[DFT (LDA)] ordered AlP0.4As0.2Sb0.4 (11-20) surface [R3m], t_film = 8.2 Å (remark: doubtful: it includes the strain energy of another functional's geometry): E_surf = 0.76 J/m²
[DFT (LDA)] CaCu2GeSe4 (100) surface [I-42m], t_film = 9.1 Å (remark: doubtful: it includes the strain energy of another functional's geometry): E_surf = 0.85 J/m²
[DFT-PBEsol] Sc4AgZn (110) surface [P4/mmm], t_film = 9.2 Å: E_surf = 1.20 J/m²
[hybrid DFT (HSE06)] Ga3Al2As3Sb2 [Cm], (010) surface, 8.3 Å film: E_surf = 0.62 J/m²
[PET-OMat-S (machine-learned potential)] RbAlPH (11-20) surface [P63mc], t_film = 9.9 Å: E_surf = 0.42 J/m²
[DFT-PBEsol] La2Pd6In (10-11) surface [P-3m1], t_film = 11.6 Å: E_surf = 1.21 J/m²
[EAM (force field)] AgCu3 (110) surface [P4/mmm], t_film = 5.7 Å: E_surf = 1.19 J/m²
[DFT-PBEsol] Hf4CN3 (10-10) surface [P-3m1], t_film = 5.5 Å: E_surf = 2.55 J/m²
[MACE-MPA-0 (machine-learned potential)] Pd3Cu7 [C2/m], (100) surface, 19.3 Å film: E_surf = 1.54 J/m²
[EAM (force field)] CoPt2Cu4 (100) surface [Immm], t_film = 5.3 Å: E_surf = 2.42 J/m²
[DFT (LDA)] Cs2TeCl4Br2 [I4/mmm], (100) surface, 11.3 Å film (remark: doubtful: it includes the strain energy of another functional's geometry): E_surf = 0.15 J/m²
[DFT (r2SCAN)] Ti2Sn (001) surface [I4/mmm], t_film = 18.0 Å: E_surf = 2.75 J/m²
[r2SCAN+rVV10] CsHgTlCl6 (11-20) surface [P312], t_film = 3.4 Å (remark: doubtful: it includes the strain energy of another functional's geometry): E_surf = 0.14 J/m²
[hybrid DFT (HSE06)] BaIr [P63/mmc], (11-20) surface, 10.9 Å film (remark: doubtful: it includes the strain energy of another functional's geometry): E_surf = 0.62 J/m²
[DFT-PBEsol] Fe3Co2 (110) surface [P4/mmm], t_film = 7.9 Å: E_surf = 2.74 J/m²
[HISS] LaRuFeP2 [I-4m2], (100) surface, 3.9 Å film (remark: doubtful: it includes the strain energy of another functional's geometry): E_surf = 1.05 J/m²
[DFT (LDA)] Y3AgZn2 (101) surface [P4/mmm], t_film = 6.7 Å (remark: doubtful: it includes the strain energy of another functional's geometry): E_surf = 1.68 J/m²
[MACE-MPA-0 (machine-learned potential)] ordered ScTa0.5Nb0.5Ge (001) surface [P-4m2], t_film = 22.1 Å: E_surf = 1.08 J/m²
[EAM (force field)] fcc Au (10-11) surface, t_film = 12.1 Å: E_surf = 0.79 J/m²; vs measured: Au (Fm-3m): mean surface energy 1.4 J/m² (solid-vapor)
[DFT-PBEsol] Rb2NbO3F (100) surface [I4mm], t_film = 10.0 Å: E_surf = 0.62 J/m²
[optPBE-vdW] β-LiSn [I41/amd], (001) surface, 4.3 Å film (remark: doubtful: it includes the strain energy of another functional's geometry): E_surf = 0.51 J/m²
[HISS] NaSe (11-20) surface [P63/mmc], t_film = 7.0 Å (remark: doubtful: it includes the strain energy of another functional's geometry): E_surf = 0.37 J/m²
[hybrid DFT (HSE06)] Rb2HOCl (010) surface [P21/m], t_film = 8.8 Å: E_surf = 0.19 J/m²
[r2SCAN+rVV10] CoPt5 (010) surface [Cmmm], t_film = 5.8 Å (remark: doubtful: it includes the strain energy of another functional's geometry): E_surf = 2.23 J/m²